Simulation summary

Compound  Case  Functional  Remark  Result
O-site-doped In<sub>2</sub>O<sub>3</sub> (Ia-3) with [I]/([I] + [O]) = 2.08% (9.5×10²⁰ cm⁻³)  without spin-orbit coupling, periodic arrangement of neutral dopant atoms, undoped bulk r2SCAN cell dimensions  LAK on r²SCAN geometries  not checked against measurements  ε<sub>F</sub> − ε<sub>c</sub> for rigid undoped-host bands at matched electron concentration 1.172 eV; rigid-band DOS at E<sub>F</sub> of the host at the same n-type carrier concentration 1.6e+21 per eV per cm³
B<sub>2</sub>H<sub>6</sub> on the 2×1 reconstructed Si(100) surface terminated by one F per dimer atom  associative (non-dissociative) adsorption at 0.85 nm⁻²  rev-vdW-DF2//r²SCAN+rVV10  not checked against measurements  binding energy to the surface (negative if bound) -0.21 eV
extra indium atom in compacted amorphous SiO<sub>2</sub>  charge q = +1, average of all cells  DFT-r2SCAN  the glass is a bond-switching model  QTAIM charge of In at the transition state of migration 0.89 e; N↑ − N↓ at the saddle point of migration 0.0 μB; nearest-neighbour distance of In at the migration saddle point 2.34 Å; elastic strain energy of the glass network at the migration transition state 1.23 eV
a-In–Ga–Zn–O with cation ratio In:Ga:Zn = 5:1:3  In atom (bonded to 5 O; to 4 O without the defect; 3.64 Å from the defect) at an O vacancy holding one H (charge +1; as H on metal; the missing O was bonded to 4 In; nearest metals In at 2.0 Å, In at 2.0 Å, In at 2.3 Å, In at 3.6 Å and In at 3.6 Å)  LAK on r²SCAN geometries  such values missed their lab check, which had only other elements; a learned potential made the glass  ¹¹⁵In C_Q 222 MHz